Simulation summary

crystal  space group  system  method  remark  isotropic ¹⁷⁷Hf hyperfine coupling a [MHz]  axial ¹⁷⁷Hf hyperfine coupling b (A∥ = a + 2b) [MHz]
monoclinic HfO2  P21/c  N on O's site, charge +2, spin 1/2, on the O site with 3 Hf at a mean 2.08 Å, about C1 symmetry, nucleus: Hf with 6 O at 2.03 to 2.28 Å and 1 N at 2.14 Å, 2.14 Å from the atom with the most spin  DD-PBE0 on HSE06 geometries  the isotropic part lacks core polarization  -9.69  0.90